Compound  Symmetry  Case  Functional  Remark  Result
K<sub>2</sub>NaCuF<sub>6</sub> elpasolite  -  -  TM  -  largest spin moment on one atom 1.138 μB
MgAg<sub>3</sub>  -  slab model of the (0001) surface, t ≈ 7 Å, outermost Ag atoms replaced with Cd  WC  -  density of states within about 0.2 eV of the Fermi level 0.415 states/eV per atom
CaY<sub>3</sub> (0001)  P6<sub>3</sub>/mmc, hexagonal  11.4-Å-thick slab  HSE06  -  work function 3.11 eV
MnNi3Se6  R-3  -  HSE06  doubtful  net magnetic moment 0.12 μB per atom
HfSn<sub>2</sub>S<sub>6</sub>  -  freestanding sheet  HSE06  -  electron affinity 5.58 eV
Cd2HgSe3  Imm2  Li substituting for Hg, 1 in 5  PET-MAD-S 1.6 (machine-learned potential)  -  substitution energy -1.38 eV
scheelite-type YVO<sub>4</sub>  -  Ce<sub>Y</sub>, 12.5% Ce-doped  GGA-PBEsol  -  lattice constant a 5.020 Å; lattice constant c 11.17 Å; mean distance from the doped site to its 8 nearest neighbours 2.403 Å; change in volume per atom 0.969 %
HgBiAs (11-20)  R3m, rhombohedral  10.0-Å-thick slab  SG4  -  electron affinity 3.62 eV